DFT results

C₁₇H₁₀N₅O₈Te₄ (P-1) by r2SCAN+D3(BJ) -> V/N 12.8 Å³ per atom
Al₂CoCuNi (P3m1), pressurized to 12 GPa by WC -> D(E) averaged from about 0.2 eV below to about 0.2 eV above EF 0.528 states/eV per atom
AlAs₄In₄P (Cm), +1% equibiaxial strain in (001) by HSE06 -> calculated band gap 0.92 eV
SrTe₃ (P-42₁m), pressurized to 2 GPa by r²SCAN -> V/N 31.8 Å³ per atom
AlN₂Y (C2/m), in the unit cell of YScN₂ by HSE06 -> calculated min. direct gap 2.703 eV
Ga4Al3As7 (R3) by HSE06 -> calculated band gap 2.00 eV
Cd5SSeTe3 (R3m), R3m order with 21% unlike pairs by PBEsol -> formation energy per atom -0.43 eV/atom
Al₇As₄PSb₂ (R3m) by HSE06 -> me* 0.34 m_0
BaO₆SnV₂ (P4/mmm) by r²SCAN -> crystal density 6.369 g/cm³, average nearest-neighbor distance 2.097 Å, a-axis lattice constant 3.898 Å, length of lattice vector c 7.788 Å, average V-site bond length (6 nearest neighbors) 1.948 Å
GaIn₅P₄Sb₂ (Pmm2), -0.8% equibiaxial strain in (010) by HSE06 -> calculated band gap 0.56 eV
TiCoGe (P-62m) by optB88-vdW -> D(E) averaged from about 0.2 eV below to about 0.2 eV above EF 0.915 states/eV per atom, largest atomic spin magnetic moment 0.000 μB
MgPPb₂Sb (Cmc2₁) by r²SCAN -> formation energy per atom -0.17 eV/atom